First-principles data

Compound	Symmetry	System	Theory	Density of states within about 0.4 eV of the Fermi level [states/eV per atom]
TaNbW2	F-43m, cubic	niobium-site titanium, 1 in 8	DFT (PBEsol)	0.729